First-principles data

At the r2SCAN-D4 level, Cd(pyz)2(GeF₆) shows a binding of CO2 of 46.8 kJ/mol and a binding of C2H2 of 48.8 kJ/mol.